Computed values

Within hybrid DFT (HSE06), LaNi2In2B (P4/mmm) is found to have a formation energy of -0.3 eV/atom.
Pb2Zn3CdO6 (C2) was studied in AM05, where its formation energy equals -1.2 eV/atom.
RhSn₂ (Fm-3m) was studied in mBEEF, where its formation energy equals -0.5 eV/atom.
Within MS2, ZnNi₂Sb (Fm-3m) (remark: doubtful: it includes the strain energy of another functional's geometry) is found to have a formation energy of -0.1 eV/atom.
MoVSe4 (P-6m2) was studied in HSE06+D3(BJ), where its formation energy equals -0.8 eV/atom.
AlNiCu₄ (P4/mmm) was studied in DFT-PBEsol (remark: doubtful: it relaxed to a cell whose proportions differ from the given one's by over 8%), where its formation energy equals -0.1 eV/atom.
Within AM05, Ni8Sn (I4/mmm) (remark: doubtful: it includes the strain energy of another functional's geometry) is found to have a formation energy of -0.1 eV/atom.
LaV₂CoIr (Cmcm) was studied in BLYP (remark: doubtful: it includes the strain energy of another functional's geometry), where its formation energy equals -0.4 eV/atom.
Within rev-vdW-DF2, Ta₂CO (P4/mmm) is found to have a formation energy of -0.9 eV/atom.
YAuAgIn (F-43m) was studied in hybrid DFT (HSE06), where its formation energy equals -0.6 eV/atom.
Au₃Ag₂ (C2/m) was studied in hybrid DFT (HSE06), where its formation energy equals -0.1 eV/atom.
Within DFT (r2SCAN), ordered Cs₀.₅K₀.₅Ga₀.₅In₀.₅Cl₃ (R3) is found to have a formation energy of -1.6 eV/atom.
Within PET-OMAD-S (machine-learned potential), Cd2Pb2SSe3 (P3m1) is found to have a formation energy of -0.4 eV/atom.
Within vdW-DF3-opt1, Hg₂Cu₃S₅ (R3m) is found to have a formation energy of -0.2 eV/atom.
BaSrPtSi (R3m) was studied in DFT-PBEsol, where its formation energy equals -0.7 eV/atom.
Nb₂TaRh (P4/mmm) was studied in rev-vdW-DF2, where its formation energy equals -0.2 eV/atom.